First-principles data

Formula, Symmetry, Functional, Remark, Formation energy [eV per atom]
Ba₂AlTaO₆, #123, PBEsol, -, -3.1
HfV₅C₃N₃, #156, AM05, doubtful: it includes the strain energy of another functional's geometry, -0.9
double perovskite NaBa₂O₆I, -, MACE-MPA-0 (machine-learned potential), -, -2.0
K₂ScTlI₆, #146, r²SCAN+D3(BJ)-ATM, doubtful: it includes the strain energy of another functional's geometry, -1.6
Cu₂MgSiSe₂Te₂, #42, r2SCAN, -, -0.5
Ti₃NbAl₄, #5, PBEsol, -, -0.3
Mg₃ZnS₄, #166, WC, -, -1.3
Zn3SeTe2, P63mc, r²SCAN+D4, -, -0.6
Sc2SnN, Immm, r2SCAN, -, -0.8
Sc₄AlN₅, #71, rev-vdW-DF2, doubtful: it includes the strain energy of another functional's geometry, -1.9
Mn₂Pt₃Cu, #123, LDA, doubtful: it includes the strain energy of another functional's geometry, -0.2
MoP, #63, r2SCAN, -, -0.4
Ta₂MoLi, #123, SG4, -, 0.3
NbTa₂Mo, #216, PET-OMAD-S (machine-learned potential), -, 0.0
ZrRuCoP₂, #119, PBEsol, -, -1.0
MgCdSi2P4, I-4, r²SCAN+rVV10, -, -0.4